Compound & Case & Functional & Position of the slab's highest filled level prior to reaction, with the vacuum level set to zero [eV] & Vacuum-aligned LUMO level of the starting slab [eV] & Change in outward dipole moment per cell from the initial surface to the transition state [e Å] \\
\hline
α-cristobalite SiO2(101) with 4.9 Si-H per nm² & etch step (*O)3SiH + HCl(g) → (*O)2SiHCl + *OH (HCl breaking the Si-O back bond), 1.63 nm² cell & r2SCAN+rVV10 & -8.13 & -0.74 & -0.34 \\